{"compound": "NiSi(001)/HgCdTe2(001) [zincblende (100)] junction, coincidence cell 2", "method": "r2SCAN+rVV10", "shortest interfacial contact distance [Å]": 2.49, "interfacial dipole [eV]": 0.426}
{"compound": "P-3m1 La2O3(0001) on Cmcm KCuO2(010)", "method": "r2SCAN+rVV10", "work of separation [J m⁻²]": 0.288, "shortest interfacial contact distance [Å]": 2.56, "interfacial dipole [eV]": 2.09}
{"compound": "monoclinic MoO2(10-1) contact on LiCoO2(0001)", "method": "r2SCAN+rVV10 with HSE06 band edges", "remark": "this method failed a lab check: a barrier's change between two metals on one substrate", "φ_Bn [eV]": 2.52, "φ_Bp [eV]": 1.73}
{"compound": "MoSe2(0001)/tetragonal PbTiO3(100) junction", "method": "r2SCAN+rVV10", "work of separation [J m⁻²]": 0.498, "shortest interfacial contact distance [Å]": 2.96, "interfacial dipole [eV]": -0.155}
{"compound": "BaGeO3(001)/AlF3(0001) junction", "method": "r2SCAN+rVV10", "work of separation [J m⁻²]": 1.10, "shortest interfacial contact distance [Å]": 1.75, "interfacial dipole [eV]": -3.00}
{"compound": "SrSn(010) contact on Er2O2Se(0001)", "method": "r2SCAN+rVV10 with HSE06 band edges", "remark": "this method failed a lab check: a barrier's change between two metals on one substrate; 4f levels left out", "φ_Bn [eV]": 0.299, "φ_Bp [eV]": 2.67}
{"compound": "ZnRh2O4(111)/MoSe2(0001)", "method": "r2SCAN+rVV10 with HSE06 band edges", "valence band offset of ZnRh2O4 with respect to MoSe2 [eV]": -0.604, "conduction band offset of ZnRh2O4 with respect to MoSe2 [eV]": 0.929}
{"compound": "hexagonal NbN(10-10)/Lu2O3(110) junction", "method": "r2SCAN+rVV10", "remark": "this method failed a lab check: work of separation", "work of separation [J m⁻²]": 1.42}